Computed values

| compound | symmetry | system | functional | result |
|---|---|---|---|---|
| Hf2S2SeTe | P3m1 | Bi substituting for Te, 1 in 4 | r²SCAN+D3(BJ) | energy of substitution 1.56 eV |
| WNbS2Se2 | P3m1 | V(Se)⁰ (next to 3 Nb), 24-atom cell | DFT-LDA | density of electronic states g(E) within roughly 0.4 eV on either side of the Fermi level 0.263 states/eV per atom |
| YScSi2O7 | C2 | - | r2SCAN meta-GGA | calculated electronic band gap 5.49 eV |
| ordered In0.5Ga0.5Se | R3m | 2D sheet, 2 layers | HSE06@PBE | calculated electronic band gap 1.64 eV |